DFT results

HfGeN2O (Cc) was studied in PBEsol, where its heat of formation equals -1.3 eV/atom. Within r2SCAN+D3(BJ), Ag4Bi3SbO4S4 (I4mm) is found to have a heat of formation of -0.8 eV/atom. ordered Ba₀.₅Sr₀.₅RuTeO₆ (C2) was studied in LDA (remark: doubtful: it includes the strain energy of another functional's geometry), where its heat of formation equals -1.9 eV/atom. Within HSE06, Sr₃Pd₂Sn₃ (C2/m) (remark: doubtful: it includes the strain energy of another functional's geometry) is found to have a heat of formation of -0.8 eV/atom.